Computed values

According to r2SCAN+rVV10, orthorhombic Sn5SiO4(PO4)2 (Iba2) has a calculated density of 4.53 g/cm³ and a cohesive energy Ec of 5.21 eV/atom. At the r2SCAN level, hexagonal Th2ZnSi3 (P-6m2) shows a calculated density of 8.17 g/cm³, an energy relative to competing phases of -6 meV per atom, a cohesive energy Ec of 5.22 eV/atom and a D(EF) of 0.45 per eV per atom. At the PBEsol level, hexagonal Zr3P2Te (P6_3/mmc) shows a calculated density of 6.50 g/cm³ and a D(EF) of 0.58 per eV per atom. At the r2SCAN level, Ge-fresnoite (barium titanium germanate) (P4bm) shows a calculated density of 4.80 g/cm³, an energy relative to competing phases of 9 meV per atom and a cohesive energy Ec of 5.71 eV/atom. Experimentally, it has a density of 4.89 g/cm³ (fresnoite type, powder, X-ray).